Calculated properties

Formula & Space group & Case & Method & Remark & Result \\
\hline
Hg5Zn2Te7 & F222 & Al substituting for Hg (site 1 of 3), 1 in 10 & GAM & - & computed gap between the highest occupied and lowest unoccupied levels 0.000 eV \\
monoclinic GaIrSr$_{2}$O$_{6}$ & C2/m, #12 & - & MACE-MPA-0 (machine-learned potential) & - & modulus of rigidity (Hill average) 34.26 GPa; VRH-averaged elastic modulus E 95.33 GPa; Poisson's ratio (Voigt–Reuss–Hill average) 0.391; aggregate compressional wave velocity V$_{P}$ 5.191 km s⁻¹; polycrystalline transverse sound velocity 2.192 km s⁻¹; Debye temperature from elastic wave velocities 318.7 K \\
monoclinic Ti$_{2}$CuO$_{5}$ & C2/c, #15 & v$_\text{O}^{×}$ defect (4-fold site), 32-atom simulation cell & r2SCAN & doubtful & net μ$_{spin}$ per cell 2 Bohr magnetons \\
tetragonal IrBa$_{2}$O$_{4}$ & I4/mmm, #139 & - & r2SCAN+SOC & - & density of states N(E) averaged over approximately E$_{F}$ ± 0.4 eV 0.378 states/eV per atom \\
tetragonal MoHfN & P4/nmm, #129 & - & r2SCAN+D3(BJ)-ATM & - & atomic volume 13.1 A^3/atom \\
cubic Nb & Im$\bar{3}$m, #229 & Pd$_\text{Nb}$ defect, substitution level 1/32 & HSE12s & - & density of states N(E) averaged over approximately E$_{F}$ ± 0.4 eV 1.161 states/eV per atom \\
rhombohedral Ti$_{12}$Zr$_{6}$O(0001) surface & R$\bar{3}$m, #166 & t$_{film}$ = 9.6 Å & HSE06 & doubtful: it includes the strain energy of another functional's geometry & surface energy σ 2.20 J/m^2 \\
triclinic YLi$_{2}$CsBr$_{6}$ & P1, #1 & - & HSE06 & - & lattice parameter a 7.408 angstrom; cell length b 7.790 angstrom; c-axis lattice parameter 7.950 angstrom \\
tetragonal SnTiK$_{2}$O$_{6}$ & P4mm, #99 & In$_\text{Sn}$ defect, substitution level 1/4 & PBEsol & - & density of states N(E) averaged over approximately E$_{F}$ ± 0.4 eV 0.646 states/eV per atom; spin polarization around the Fermi energy -53.02 %; net μ$_{spin}$ per cell 8.831 Bohr magnetons; largest on-site spin moment 0.545 Bohr magnetons \\
La3BiSe2 & P-3m1 & (10-10) surface, 3.8 Å film & HSE06 & - & ionization energy 4.26 eV \\
tetragonal Bi$_{2}$AlIn(110) surface & I$\bar{4}$2d, #122 & t$_{film}$ = 9.3 Å & vdW-DF3-opt1 & - & ionization energy 4.46 eV \\
tetragonal Cu$_{2}$CeSi$_{2}$(100) surface & I4/mmm, #139 & t$_{film}$ = 8.1 Å & LDA & doubtful: it includes the strain energy of another functional's geometry & surface energy σ 1.95 J/m^2 \\
NaLi2LaP2 & P-3m1 & (11-20) surface, 10.7 Å film & HISS & - & electron affinity χ 2.46 eV \\
cubic CoFe$_{2}$Ge(110) surface & F$\bar{4}$3m, #216 & t$_{film}$ = 8.0 Å & HSE06 & - & density of states N(E) averaged over approximately E$_{F}$ ± 0.2 eV 0.280 states/eV per atom; spin polarization around the Fermi energy 18.28 %; largest on-site spin moment 3.215 Bohr magnetons \\
KRuPb2O6 & P21/c & (010) surface, 9.4 Å film & PBEsol & - & mean NN distance 2.042 angstrom; slab thickness d between the centres of the outermost atoms 7.935 angstrom; min. internuclear distance 1.773 angstrom \\
tetragonal Cr$_{2}$WV & P4/mmm, #123 & - & OFR2 & - & density of states N(E) averaged over approximately E$_{F}$ ± 0.4 eV 0.632 states/eV per atom \\
cubic AlCuPtMn(110) surface & F$\bar{4}$3m, #216 & t$_{film}$ = 10.6 Å & mBEEF & doubtful: it includes the strain energy of another functional's geometry & surface energy σ 1.46 J/m^2 \\
tetragonal Al$_{2}$ZnW & I4/mmm, #139 & Ga$_\text{Al}$ defect, substitution level 1/18 & HSE06 & doubtful: it includes the strain energy of another functional's geometry & substitution energy 0.31 eV \\
tetragonal NiMg$_{7}$O$_{8}$ & P4/mmm, #123 & In$_\text{Mg}$ defect (site 3 of 4), substitution level 1/28 & r2SCAN & - & net μ$_{spin}$ per cell 7 Bohr magnetons; largest on-site spin moment 1.503 Bohr magnetons \\
W4Sn2TeS7Se4 & P1 & - & rev-vdW-DF2 & - & atomic volume 21.5 A^3/atom \\
zinc blende BP & F$\bar{4}$3m, #216 & Fe$_\text{B}$ defect, substitution level 1/27 & SevenNet-0 (machine-learned potential) & - & substitution energy 1.44 eV \\
GaAuCa & - & (100)-cut slab, thickness ≈ 8 Å, indices referred to the ordered cell, Y substituted for the outermost Ca & OFR2 & - & density of states N(E) averaged over approximately E$_{F}$ ± 0.2 eV 0.600 states/eV per atom \\
orthorhombic Al$_{5}$Co$_{6}$Ta & Cmmm, #65 & v$_\text{Al}^{×}$ defect (site 3 of 3), 36-atom simulation cell & PBEsol & - & density of states N(E) averaged over approximately E$_{F}$ ± 0.4 eV 0.614 states/eV per atom; spin polarization around the Fermi energy 7.71 %; net μ$_{spin}$ per cell 1.96 Bohr magnetons; largest on-site spin moment 0.290 Bohr magnetons \\
PdNi2Ge2Si & P4mm & - & LDA & - & density of states N(E) averaged over approximately E$_{F}$ ± 0.4 eV 0.445 states/eV per atom \\